DFT results

Crystal, Case, Functional, "Interatomic distance d_N–N from the defect N, averaged over 3 adjacent N atoms [Å]"
c-boron nitride, "N_B, defect charge +1, point group C3v", RPBE at r2SCAN's lattice, 1.470